gas-phase reaction Si(CH3)3(NHSi(CH3)3) + SiH(NH2)3 → SiH(CH3)3 + Si(CH3)3(NHSi(NH2)3), second reactant: a molecular model of a hydride on nitride; surface modeled: silicon nitride; PW6B95-D3(BJ)//ωB97X-D3(BJ) (remark: not checked against measurements); activation enthalpy at 298 K relative to the separated reactants on the singlet surface: 121.5 kJ mol⁻¹
gas-phase abstraction reaction of H atoms with MoBr4 to give MoBr3 and HBr; PW6B95-D3(BJ)//ωB97X-D3(BJ) (remark: the same calculation in ωB97M-V missed its lab check on activation energies); quartet-path enthalpy barrier at 298 K measured from the separated reactants: 6.2 kJ mol⁻¹
gas-phase reaction GeH3(OtBu) → GeH3(OH) + Me2C=CH2; PBE0-D3(BJ) (remark: not checked against measurements); one-step activation enthalpy at 298 K: 231.9 kJ mol⁻¹; molar entropy of activation for one step at 298 K and 1 bar: 17 J/(mol K)
the gas-phase reaction Hf(MeCp)2(CH3)2 + SiH3OH → Hf(OSiH3)(MeCp)(CH3)2 + MeCpH, second reactant: a molecular model of a lone silanol, in its smallest model; surface modeled: silica; MeCpH: 1-methylcyclopentadiene; PBE0-D3(BJ)//ωB97X-D3(BJ) (remark: not checked against measurements; part of the path wasn't followed, so the barrier may be higher); activation enthalpy at 298 K relative to the separated reactants on the singlet surface: 54.4 kJ mol⁻¹
gas-phase reaction SiCl3(NHiPr) → SiCl3(NH2) + propene; ωB97M-V//PBE0-D3(BJ) (remark: not checked against measurements); one-step activation enthalpy at 298 K: 295.0 kJ mol⁻¹; Δ‡G (one step, 298 K, 1 bar): 294 kJ mol⁻¹; Δ‡G (one step, 500 K, 1 bar): 294 kJ mol⁻¹; Δ‡G (one step, 700 K, 1 bar): 293 kJ mol⁻¹
TaF5 + SiH(CH3)3 → TaHF4 + SiF(CH3)3 (gas-phase ligand exchange); PBE0-D3(BJ)//ωB97X-D3(BJ) (remark: not checked against measurements); activation enthalpy at 298 K relative to the separated reactants on the singlet surface: 45.4 kJ mol⁻¹
vapor-phase exchange reaction of MoCl4 with SiH3N(CH3)2 yielding Mo(N(CH3)2)Cl3 and SiH3Cl; r2SCAN-D4//ωB97X-D3(BJ) (remark: not checked against measurements); transition-state enthalpy relative to the separated reactants at 298 K for the triplet pathway: -7.7 kJ mol⁻¹
the gas-phase abstraction Ni(dmap)2 + H → Ni(CH3N(CH3)CH2CH(CH2)O)(dmap) + H2, dmap: 1-dimethylamino-2-propoxide; r2SCAN-D4//ωB97X-D3(BJ) (remark: the same calculation in ωB97M-V missed its lab check on activation energies; spin-contaminated); Δ‡H at 298 K (doublet PES, referenced to separated reactants): 6.6 kJ mol⁻¹
gas-phase abstraction Ru(cymene)(tmm) + H → Ru(cyclo[C(C(CH3)2)CHCHC(CH3)CHCH])(tmm) + H2, cymene: p-cymene, tmm: trimethylenemethane; ωB97M-V//ωB97X-D3(BJ) (remark: this method missed its lab check on activation energies); Δ‡H at 298 K (doublet PES, referenced to separated reactants): 15.8 kJ mol⁻¹
gas-phase reaction TaH5 + NH3 → TaH4(NH2) + H2; r2SCAN-D4//ωB97M-V (remark: not checked against measurements; the reactants first form a complex; the barrier from the reactants' complex may be much higher); apparent enthalpy barrier of the single step at 298 K, relative to infinitely separated reactants: -52.9 kJ mol⁻¹
the gas-phase reaction WO(OiPr)4 → WO(OH)(OiPr)3 + propene; r2SCAN-D4//PBE0-D3(BJ) (remark: not checked against measurements); one-step activation enthalpy at 298 K: 206.2 kJ mol⁻¹
gas-phase reaction Sc(N(CH3)2)3 → ScH(N(CH3)2)2 + CH3NCH2; RPBE//PBE0-D3(BJ) (remark: the same calculation in ωB97M-V missed its lab check on main-group barriers; the saddle lies below the separated products); ΔH‡(298 K), single step: 105.8 kJ mol⁻¹
gas-phase protolysis Cu(acac)2 + HCOOH → Cu(HCOO)(acac) + Hacac, Hacac: acetylacetone (enol), acac: acetylacetonate; PW6B95-D3(BJ)//ωB97X-D3(BJ) (remark: the same calculation in ωB97M-V missed its lab check on activation energies; the saddle lies below the separated products); Δ‡H at 298 K (doublet PES, referenced to separated reactants): -0.5 kJ mol⁻¹
the gas-phase reaction InCl2(StBu) → InCl2(SH) + Me2C=CH2; CCSD(T)//PBE0-D3(BJ) (remark: not checked against measurements); one-step activation enthalpy at 298 K: 213.8 kJ mol⁻¹
the gas-phase reaction WF5 + SiH4 → WHF4 + SiH3F; ωB97M-V//PBE0-D3(BJ) (remark: not checked against measurements); apparent enthalpy barrier of the single step at 298 K, relative to infinitely separated reactants: 31.8 kJ mol⁻¹; ΔG^‡ at 298 K, 1 bar for one step, referenced to isolated reactants: 78 kJ mol⁻¹; ΔG^‡ at 500 K, 1 bar for one step, referenced to isolated reactants: 110 kJ mol⁻¹; ΔG^‡ at 700 K, 1 bar for one step, referenced to isolated reactants: 141 kJ mol⁻¹
SiHCl3 + Al(C2H5)3 → SiCl3CH2CH3 + AlH(C2H5)2 (gas-phase ligand exchange); r2SCAN-D4//ωB97X-D3(BJ) (remark: not checked against measurements); activation enthalpy at 298 K relative to the separated reactants on the singlet surface: 60.6 kJ mol⁻¹
the gas-phase reaction HfI4 + Si(OCH3)(OSiH3)3 → Hf(CH3O)I3 + SiI(OSiH3)3, second reactant: a molecular model of a methoxy group; surface modeled: silica; PBE0-D3(BJ)//ωB97X-D3(BJ) (remark: not checked against measurements; the saddle lies below the separated products; another of the model's groups binds in the highest saddle, which may lie too low); activation enthalpy at 298 K relative to the separated reactants on the singlet surface: -0.2 kJ mol⁻¹
protonolysis reaction SiCl4(g) + HCOOH(g) → SiCl3OCHO(g) + HCl(g); ωB97M-V//ωB97X-D3(BJ) (remark: this method missed its lab check on activation energies); activation enthalpy at 298 K relative to the separated reactants on the singlet surface: 74.0 kJ mol⁻¹
the gas-phase reaction MoOCl4 + Si(OH)2(OSiH3)2 → Mo(OSi(OH)(OSiH3)2)(OH)Cl4, second reactant: a molecular model of a geminal silanol; surface modeled: silica; PBE0-D3(BJ)//ωB97X-D3(BJ) (ωB97X-V for some structures) (remark: not checked against measurements); activation enthalpy at 298 K relative to the separated reactants on the singlet surface: 81.9 kJ mol⁻¹
gas-phase reaction Ti(NMe2)3(OiPr) → Ti(NMe2)3(OH) + propene; PBE0-D3(BJ) (remark: not checked against measurements); one-step activation enthalpy at 298 K: 258.6 kJ mol⁻¹; molar entropy of activation for one step at 298 K and 1 bar: 2 J/(mol K)
gas-phase reaction HfCp2Cl2 + SiH3OSiOSiH3 → Hf(SiCl(OSiH3)2)Cp2Cl, second reactant: a molecular model of a twofold Si, which is a silylene; surface modeled: silica; r2SCAN-D4//ωB97X-D3(BJ) (remark: not checked against measurements); activation enthalpy at 298 K relative to the separated reactants on the singlet surface: -26.1 kJ mol⁻¹
gas-phase reaction Ti(OMe)3(OiPr) → TiH(OMe)3 + Me2CO; CCSD(T)//PBE0-D3(BJ) (remark: not checked against measurements; the saddle lies below the separated products); one-step activation enthalpy at 298 K: 188.7 kJ mol⁻¹
gas-phase reaction Ti(OMe)3(OiPr) → Ti(OH)(OMe)3 + propene; ωB97M(2)//PBE0-D3(BJ) (remark: not checked against measurements); one-step activation enthalpy at 298 K: 242.4 kJ mol⁻¹
gas-phase reaction ZnH(NMe2) → Zn + HNMe2; r2SCAN-D4//PBE0-D3(BJ) (remark: not checked against measurements); one-step activation enthalpy at 298 K: 218.4 kJ mol⁻¹
gas-phase reaction Si(CH3)3(OC(CF3)(CHC(CF3)(O))) → Hhfac + Si(CH2)(CH3)2, Hhfac: hexafluoroacetylacetone (enol); r2SCAN+rVV10//ωB97M-V (remark: the same calculation in ωB97M-V missed its lab check on main-group barriers; the saddle lies below the separated products); ΔH‡(298 K), single step: 280.7 kJ mol⁻¹
gas-phase protolysis CoCp(CO)2 + HCOOH → Co(HCOO)(CO)2 + CpH; PBE0-D3(BJ)//ωB97X-D3(BJ) (remark: the same calculation in ωB97M-V missed its lab check on activation energies); activation enthalpy at 298 K relative to the separated reactants on the singlet surface: 144.9 kJ mol⁻¹
gas-phase reaction Cu(iPr-amd) → CuH + CH3CH(CH3)NC(CH3)NC(CH3)CH3, iPr-amd: N,N'-diisopropylacetamidinate; r2SCAN-D4//PBE0-D3(BJ) (remark: the same calculation in ωB97M-V missed its lab check on main-group barriers; the saddle lies below the separated products); ΔH‡(298 K), single step: 26.1 kJ mol⁻¹
gas-phase reaction GaH2(NHtBu) → GaH + tBuNH2; CCSD(T)//PBE0-D3(BJ) (remark: not checked against measurements); one-step activation enthalpy at 298 K: 240.5 kJ mol⁻¹
gas-phase reaction SiF(CH3)3 → SiF(CH2)(CH3) + CH4; RPBE//PBE0-D3(BJ) (remark: the same calculation in ωB97M-V missed its lab check on main-group barriers); ΔH‡(298 K), single step: 338.9 kJ mol⁻¹
gas-phase reaction Hf(N(CH3)2)3Cp + cyclo[NHSiH2NHSiH2] → Hf(cyclo[NSiH2NHSiH2])(N(CH3)2)3 + CpH, second reactant: a molecular model of a silazane ring of two Si; surface modeled: silicon nitride; PBE0-D3(BJ)//ωB97X-D3(BJ) (remark: not checked against measurements; a structure keeps a stray imaginary mode); activation enthalpy at 298 K relative to the separated reactants on the singlet surface: 81.6 kJ mol⁻¹
protonolysis reaction MoOCl4(g) + CH3OH(g) → MoO(CH3O)Cl3(g) + HCl(g); CCSD(T)//ωB97X-D3(BJ) (remark: the same calculation in ωB97M-V missed its lab check on activation energies; its basis overbinds saddles with such heavy atoms, so the barrier is probably too low); activation enthalpy at 298 K relative to the separated reactants on the singlet surface: 1.6 kJ mol⁻¹
gas-phase reaction CoCp(CO) + Si(NH2)(OSiH3)3 → CoH(NHSi(OSiH3)3)Cp(CO), second reactant: a molecular model of an amino group on oxide; surface modeled: silicon oxynitride; PBE0-D3(BJ)//ωB97X-D3(BJ) (remark: not checked against measurements); activation enthalpy at 298 K relative to the separated reactants on the singlet surface: 76.3 kJ mol⁻¹